When Sn on Ge's site next to interstitial H in diamond-cubic Ge (Fd-3m) (at the measured lattice, charge -1, C3v symmetry) is calculated with HSE06 (remark: the cell may be too small), the bond length r(H–Ge) at the defect centre (64-site cell, one-point Brillouin-zone sampling) is 1.653 angstrom.

When a Ga atom (bonded to 4 O; 2.72 Å from the defect) at an O vacancy (charge +2; the missing O was bonded to 2 Ga and 1 Zn; nearest metals Ga at 1.8 Å, Zn at 1.9 Å, Ga at 2.7 Å, Ga at 2.7 Å and Ga at 3.4 Å) in In-Ga-Zn oxide (amorphous, 2:1:1 metal atomic ratio) is calculated with HSE06 on r2SCAN geometries (remark: such values missed their lab check; a learned potential made the glass), the C_Q (e²qQ/h) of ⁷¹Ga is 33.3 MHz.

We ran LAK on r2SCAN geometries on a Zn atom (bonded to 4 O; 3.75 Å from the defect) at an O vacancy (charge +2; the missing O was bonded to 4 Zn; nearest metals Zn at 1.5 Å, Zn at 1.9 Å, Zn at 2.8 Å, Zn at 2.9 Å and Zn at 3.0 Å) in amorphous ternary oxide containing indium and zinc in a mole ratio of 1 to 3 (remark: such values missed their lab check; a learned potential made the glass; includes a lasting rearrangement of the glass) and found that its ⁶⁷Zn quadrupole coupling constant (C_Q) is -14.1 MHz.

When an unsupported 1.08-nm-thick nanosheet with (100) faces, made of platinum dialuminide (#225) (7-atomic-layer slab with two Al-terminated surfaces) is calculated with r2SCAN (remark: this method missed its lab check on elements' work functions), the Φ is 3.97 eV.

We ran rev-vdW-DF2 + harmonic transition-state theory on inward diffusive transport of nitrogen at the stepped (321)-oriented Mo surface (5.4 nitrogen adatoms per square nanometer (3 per cell), all left on the surface but the most weakly bound, which moves from its best buried site no deeper than 2.15 Å to its best site 2.15 to 4.3 Å deep) (remark: not checked against measurements) and found that its decimal logarithm of the rate constant k in reciprocal seconds at 200 °C is -4.1, its decimal logarithm of the rate constant k in reciprocal seconds at 300 °C is -1.1 and its decimal logarithm of the rate constant k in reciprocal seconds at 400 °C is 1.0.

We ran r2SCAN on the recoil ejection of HfF from the surface of hydroxylated monoclinic HfO2(001), with 7.6 bridging OH per nm², then modified (OH replaced by F: 5.7 per nm²) (kick along the outward normal to the group HfF as a whole with ligands that it shared with its neighbours, which has 4 Hf-O, 1 Hf-F and 1 F-Hf bonds to the surface and whose Hf lies 1.16 Å below the highest atom, 1.06 nm² cell at 0 K) (remark: not checked against measurements) and found that its neutral HfF removal energy at frozen geometry is 20.67 eV.

We ran RPBE//r2SCAN+rVV10 on the ligand transfer F* + Ga(NMe2)3 → NMe2* + GaF(NMe2)2, which hands NMe2 to a top Li atom (originally bonded to 5 F) on (100) surface of LiF (surface unit cell of 1.18 nm²) (remark: r2SCAN+rVV10 missed its lab check on barriers; a lower path may exist; no saddle was found; the product has a lower form) and found that its intrinsic activation energy (relative to the adsorbed reactant) is 2.13 eV.

When the perovskite phase of LaLuO3 ((111)-oriented film under +2% biaxial strain, space group P21/c, pseudocubic setting with a ≤ b ≤ c) is calculated with PBEsol (remark: not checked against measurements), the lattice parameter a is 4.145 angstrom, the b lattice parameter is 4.145 angstrom, the lattice constant c is 4.202 angstrom, the formula-unit volume is 72.12 Å3, the average cation–anion–cation bond angle between linked octahedra is 142.2 degrees and the max. cell-angle deviation from 90° is 2.1 degrees.

When the reaction N-H* + SiH2(NEt2)2 → N-SiH2(NEt2)* + HNEt2 (first ligand exchange) on Si(100)-2×1 saturated with coadsorbed NH2 and H (one pair per dimer, all NH2 on one side of the row) (1.18 nm² surface cell) is calculated with r2SCAN+rVV10, the reaction-induced change in the cell's outward surface dipole, with any gaseous byproduct removed, relative to the surface before the step is -0.09 e Å.

We ran PBEsol on Al/α-Al2O3(0001) (single adatom, clean surface) (remark: the same calculation in r2SCAN+rVV10 missed its lab check on metal adatoms) and found that its energy of adsorption from the free atom (negative for stable adsorption) is -2.739 eV.

When the reaction RhCp(CO)2* → RhCp(CO)* + CO* on Rh(100) is calculated with harmonic transition-state theory on rev-vdW-DF2 (remark: this method missed its lab check on barriers; a ligand is bound by another atom than usual; an adsorbate's ring lies on the surface, and has nearly left its metal), the log10 of the reverse rate coefficient in s⁻¹ per surface site at 300 °C, for unit coverages of the reacting species is 8.4.

We ran LAK ΔSCF on r2SCAN geometries on an O atom (neighbours Zn at 1.95 Å (which has 4 O), In at 2.06 Å (5 O), In at 2.13 Å (4 O); 2.65 Å from the defect) at an O vacancy holding two H (charge 0; as two H on metals; the missing O was bonded to 2 In and 2 Zn; nearest metals Zn at 1.9 Å, In at 2.4 Å, Zn at 2.6 Å, In at 2.8 Å and Zn at 3.0 Å) in amorphous ternary oxide containing indium and zinc in a mole ratio of 1 to 2 (remark: not checked against measurements; a learned potential made the glass) and found that its O 1s BE shift vs. mean O BE of the defect-free film is -0.68 eV.

We ran PBE0-D3(BJ)/SMD//B3LYP-D4 on the aqueous cleavage of the Si-N bond of Si(NH2)2F-N(SiH3)2 (a cluster model of silicon nitride) by H3PO4 with H3O⁺ (3 further explicit waters, etchant at 1 mol/L, its parts already together, associative path) (remark: this method missed its lab check) and found that its Gibbs energy at 25 °C of transition state 5 (2 hydrogen transfers) with respect to the infinitely separated reactants is -59.8 kJ/mol, its G(fifth intermediate, adduct) − G(separated reactants) at 25 °C is -89.0 kJ/mol, its G_rel of the 6th TS (Si–N bond scission, T = 25 °C, zero at separated reactants) is -68.2 kJ/mol and its G_rel of the product complex (25 °C, reference: infinitely separated reactants) is -96.1 kJ/mol.

When interfacial diffusion of Ag along the N-terminated Cu(111)–TiN(111) coincidence boundary (commensurate 4:3 interface supercell, rotated 30°, TiN strained -2.4%/-2.4%) is calculated with r2SCAN (remark: this method missed its lab check; an idealized interface), the Q along [-101] (formation + migration) is 0.92 eV, the Q along [1-21] (formation + migration) is 0.92 eV, the activation energy difference relative to bulk diffusion, along the easiest direction is -0.87 eV and the activation enthalpy of s·δ·D_gb relative to volume diffusion, lowest-energy direction is -0.89 eV.

When Ga-site Ta (Ta_Ga) in zinc-blende gallium monoarsenide (μ_tot(q = +2) = 0 μB, μ_tot(q = +1) = 1 μB) is calculated with HSE06 (remark: such energies were too low in their lab check), the vertical emission energy for radiative capture of an electron by the defect in charge state +2 is 1.09 eV, the vertical photoionisation energy for electron release from charge state +1 is 1.32 eV and the vertical photoionisation energy for hole release from charge state +2 is 0.26 eV.

We ran ωB97M-V//ωB97X-D3(BJ) on the gas-phase oxidative addition Rh(CH2CHCH2)(CO)2 + CH3OH → RhH(CH2CHCH2)(CH3O)(CO)2 and found that its Eckart tunneling coefficient of the highest-lying transition state at 100 °C is 2.5, its Eckart tunneling coefficient of the highest-lying transition state at 200 °C is 1.7, its Eckart tunneling coefficient of the highest-lying transition state at 300 °C is 1.4 and its Eckart tunneling coefficient of the highest-lying transition state at 400 °C is 1.3.

When gaseous Sn(OH)3 (name: trihydroxotin) is calculated with binary-encounter-Bethe (BEB) theory on G0W0 levels//ωB97X-D3(BJ) (remark: this method missed its lab check), the maximum total ionisation cross section by electron impact is 9.86 Å².

We ran r2SCAN + one-dimensional multiphonon theory with HSE06 coupling on the Mg-F pair (Mg_Si–F_i) in 4H-carborundum (quasi-cubic Si site, spin moment 1 μB in charge state 0 and 0 μB in charge state -1) (remark: one vibration describes it poorly; other routes probably dominate; such values missed their lab check badly, and real capture can be far faster) and found that its electron-capture cross section of the 0 charge state at 300 K, direct multiphonon process is 1.2e-24 cm².

When a substrate-free ZrO2 film 6 cation layers thick, cut parallel to the (001) plane of the tetragonal P42/nmc crystal (Miller indices refer to a 3.6 × 3.6 × 5.2 Å cell, 2 O per 26 Å² cell on each surface replaced by 2 F each) is calculated with r2SCAN on r2SCAN+rVV10 geometries (remark: not checked against measurements; the bare film is only metastable; it may have no barrier to the lower form; only metastable), the E(products) − E(reactants) per O replaced by 2 F when the clean slab reacts with HF and liberates H2O is -1.927 eV.

When gaseous SbH2(iPr) (name: dihydrido(isopropyl)antimony) is calculated with binary-encounter-Bethe (BEB) theory on G0W0 levels//ωB97X-D3(BJ) (remark: not checked against measurements), the total ionization cross section at an incident electron energy of 10 eV is 0.252 Å², the total ionization cross section at an incident electron energy of 12 eV is 0.974 Å², the total ionization cross section at an incident electron energy of 15 eV is 2.89 Å², the total ionization cross section at an incident electron energy of 20 eV is 6.48 Å², the total ionization cross section at an incident electron energy of 30 eV is 11.2 Å² and the total ionization cross section at an incident electron energy of 50 eV is 14.5 Å².

When a w-AlN(0001) capacitor (W(110) electrodes, shorted, V = 0) (8 cation planes thick, bcc W strained to fit the film, abrupt single-domain model, polarized from bottom to top, with one N vacancy in the layer of cation plane 4 from the bottom, one per 42 Å², neutral cell) is calculated with RPBE on r2SCAN+rVV10 geometries (remark: not checked against measurements), the uncorrected vacancy formation energy referenced to N2 at 0 K is 4.85 eV.

We ran LAK with a full core hole on r2SCAN geometries on an O atom (of a hydroxyl; neighbours In at 2.18 Å (which has 6 O), In at 2.20 Å (6 O), In at 2.24 Å (6 O); H at 1.022 Å; 1.02 Å from the defect) at interstitial H (charge +1; as a hydroxyl; nearest metals In at 2.4 Å, In at 2.4 Å, In at 2.8 Å, In at 2.9 Å and In at 2.9 Å) in amorphous ternary oxide containing indium and gallium in a mole ratio of 3 to 1 (broadening of 1 eV, energy axis shifted so the ZnO peak matches experiment) (remark: such values missed their lab check; a learned potential made the glass) and found that its O K-edge onset energy (σ = 0.25 Mb) is 533.05 eV, its center of gravity of the O K-edge absorption from 528 to 548 eV is 539.86 eV, its photon energy of the 1st of 2 absorption maxima at the oxygen K edge is 534.6 eV and its E_peak (O K-edge XAS, 2nd of 2 peaks) is 540.3 eV.

When NaCl-type MgO supercell (16 f.u.) with 2 Al and 2 Li substituting for Mg (lowest-energy config. found, stress = 0, SG P4/mmm, pseudocubic a ≤ b ≤ c) is calculated with r2SCAN+rVV10 (remark: this method missed its lab check), the soft phonon frequency for polarization along a is 192 cm⁻¹, the soft-mode frequency (E ∥ b) is 224 cm⁻¹, the ω_soft (E ∥ c) is 224 cm⁻¹, the soft-mode dielectric strength normalised to the sum over all polar phonons (E ∥ a) is 0.61, the relative contribution of the soft mode to the lattice dielectric constant along b is 0.29 and the soft-mode fraction of the ionic dielectric constant along c is 0.29.

We ran RPBE on r2SCAN geometries on Fe on B's site in HfB2 (P6/mmm) (remark: not checked against measurements; may not be converged with the cell's size) and found that its defect formation energy of dissolved Fe, chemical potentials fixed by bulk Fe and bulk B is 3.88 eV.

When N segregated to the coincidence interface between Cu(111) and Al-terminated wurtzite AlN(0001) (area per solute 0.72 nm², supercell with 13:9 surface cells, rotation angle 13.9°, in-plane strains in AlN of -2.2% and -2.2%) is calculated with r2SCAN (remark: not checked against measurements; an idealized interface, with no sites tried inside the AlN), the segregation energy from interstitial solution in bulk copper to the energetically most favourable site (negative if bound) is -1.82 eV.

When the dissociation of adsorbed RuF5 into adsorbed RuF4 and F on the Ru-covered, Al-terminated RuAl(100) surface (22.3 Ru nm⁻²) (1.07 nm² surface supercell) is calculated with harmonic transition-state theory on rev-vdW-DF2 (remark: this method missed its lab check on clean surfaces' barriers; the layer rearranges into a lower form than its reference; an adsorbed state may be short-lived; it may split as it lands; the layer has a lower arrangement that the search missed; counts from the reactant's rearranged layer; the layer is metastable; may be too fast, as any rise to the separated fragments isn't counted; further bonds break past the saddle), the base-10 logarithm of the forward reaction rate constant in s⁻¹ at 200 °C is 3.9, the base-10 logarithm of the forward reaction rate constant in s⁻¹ at 300 °C is 5.5 and the base-10 logarithm of the forward reaction rate constant in s⁻¹ at 400 °C is 6.6.

We ran r2SCAN+rVV10 with HSE06 band edges on a Cr interstitial (Cr_i) in ordered GeSe0.25S0.75 (#2) (chemically ordered alloy) (remark: a lower state may be missing; a charge may not be stable; a further charge may be stable) and found that its highest stable charge q is 3 e.

We ran DD-PBE0 on HSE06 geometries on the Be-Be pair (Be_Ga–Be_Ga) in beta-gallia (#12) (-1 charge state, S = 1/2, on a 4-fold coordinated Ga site (mean Ga–O distance 1.84 Å) and a 4-fold one (mean Ga–O distance 1.84 Å), near-Cs symmetry) and found that its total beryllium spin population is -0.02 electrons, its total gallium spin population is -0.01 electrons and its total oxygen spin population is 1.03 electrons.

We ran r2SCAN on F_i at the t-MoSi2(110)/Ru(0001) commensurate interface (solute coverage 1 atom per 1.24 nm², 7:19 coincidence cell, 4.2° rotation, Ru strained 1.6% and 1.3%) (remark: not checked against measurements; an idealized interface, with no sites tried inside the Ru; the conductor would break within itself first) and found that its bulk-to-free-surface segregation energy of an interstitial solute, bulk MoSi2 to MoSi2 fracture surface (negative ⇒ segregation favoured) is -6.26 eV.

We ran LAK on r2SCAN geometries on an O atom (bonded to 2 Ga and 1 Zn; to 2 Ga and 2 Zn without the defect; 3.46 Å from the defect) at an O vacancy with one H 3.3 Å away (charge -1; as H on metal; the missing O was bonded to 2 Ga and 1 Zn; the metals nearest to the vacant site are In at 1.5 Å, Ga at 1.8 Å, Zn at 2.1 Å, In at 3.2 Å and Ga at 3.3 Å) in In-Ga-Zn oxide (amorphous, 1:2:1 metal atomic ratio) (remark: such values missed their lab check; a learned potential made the glass; metals trap two of the electrons, and in HSE06 such forms are almost never as stable as charge +1) and found that its nuclear quadrupole coupling constant C_Q of ¹⁷O is 4.05 MHz.

We ran rev-vdW-DF2 on the reaction H2* → 2 H* on Si-terminated PtSi(011) (axes b < a < c) precovered with 11.4 F per nm² (1.58 nm² cell) (remark: this method missed its lab check on clean surfaces' barriers; the layer has a lower arrangement that the search missed; the surface itself rearranges; counts from the reactant's rearranged layer; the search may have missed a lower arrangement of the layer; may include a further rebuilding of the surface; the layer is metastable) and found that its transition-state energy referenced to the vapour-phase reactant is 1.33 eV.

When S interstitial migration in trinickel silicide (#221) is calculated with RPBE on rescaled r2SCAN geometries (remark: not checked against measurements; the small cell strains the interstitial, raising its energy; the small cell strains the saddle, raising its energy; one hop wasn't confirmed by a DFT saddle, so a barrier may be higher), the E_m (3D diffusion, without ZPE) is 0.42 eV and the migration energy E_m for three-dimensional diffusion including r2SCAN ZPE is 0.41 eV.